Computed values

[Pd(C₂H₇NO)₂]²⁺ in aqueous solution, square planar, singlet, ligand bound by 2 alcohol OH and 2 amine N, protonated at coordinated alcohol O ×2; ligand, in any protonation state: ethanolamine / ωB97M-V/SMD//B3LYP-D4 with no outer waters / IAO-derived charge on the palladium atom 0.91 e / mean intrinsic atomic orbital charge per ethanolamine ligand 0.54 e / max q_IAO(H) 0.443 e